{"formula": "LiNi₃C", "sg": "Pm-3m, cubic", "xc": "DFT (LDA)", "remark": "doubtful: it includes the strain energy of another functional's geometry", "formation energy [eV atom⁻¹]": -0.07}
{"formula": "Y3Au2Cd3", "sg": "P-62m", "xc": "DFT-HSE06", "remark": "doubtful: it includes the strain energy of another functional's geometry", "formation energy [eV atom⁻¹]": -0.63}
{"formula": "CoAg₂Sb₈", "sg": "P-1, triclinic", "xc": "DFT-HSE06", "remark": "doubtful: it includes the strain energy of another functional's geometry", "formation energy [eV atom⁻¹]": 0.13}
{"formula": "TaVN₂", "sg": "P-3m1, trigonal", "xc": "DFT-PBEsol", "formation energy [eV atom⁻¹]": -1.18}
{"formula": "Hf₂VSn", "sg": "P4/mmm, tetragonal", "xc": "DFT-PBEsol", "formation energy [eV atom⁻¹]": -0.19}
{"formula": "Cu₃AgCd₂Si₂Te₈", "sg": "C2, monoclinic", "xc": "DFT-r2SCAN", "formation energy [eV atom⁻¹]": -0.23}
{"formula": "Nb3Al4", "sg": "Immm", "xc": "SCAN", "remark": "doubtful: it includes the strain energy of another functional's geometry", "formation energy [eV atom⁻¹]": -0.28}
{"formula": "TiPt₃Li₂", "sg": "Cmmm, orthorhombic", "xc": "DFT-PBEsol", "formation energy [eV atom⁻¹]": -0.75}
{"formula": "Ta₂TiSiC₄", "sg": "P3m1, trigonal", "xc": "TM", "formation energy [eV atom⁻¹]": -0.04}
{"formula": "TiNiAl₄", "sg": "F222, orthorhombic", "xc": "DFT-r2SCAN", "formation energy [eV atom⁻¹]": -0.25}
{"formula": "Mo₂N", "sg": "P-31m, trigonal", "xc": "DFT-PBEsol", "formation energy [eV atom⁻¹]": -0.42, "observed": "Mo2N (phase not stated): formation enthalpy = -19.5 kcal/mol (298 K)"}
{"formula": "CsRuO₃", "sg": "P2₁/c, monoclinic", "xc": "DFT-r2SCAN", "remark": "not the ground state; doubtful: it includes the strain energy of another functional's geometry", "formation energy [eV atom⁻¹]": -1.42}
{"formula": "Ba₂ZnAsBi", "sg": "Cmc2₁, orthorhombic", "xc": "PET-OMat-S (machine-learned potential)", "formation energy [eV atom⁻¹]": -0.80}
{"formula": "WRu₃CoSi₅", "sg": "P4mm, tetragonal", "xc": "mBEEF", "remark": "doubtful: it includes the strain energy of another functional's geometry", "formation energy [eV atom⁻¹]": -0.42}
{"formula": "Pt₂Pd₅", "sg": "C2/m, monoclinic", "xc": "SevenNet-l3i5 (machine-learned potential)", "formation energy [eV atom⁻¹]": -0.03}
{"formula": "Rb₂InBiBr₆", "sg": "Fm-3m, cubic", "xc": "WC", "formation energy [eV atom⁻¹]": -1.24}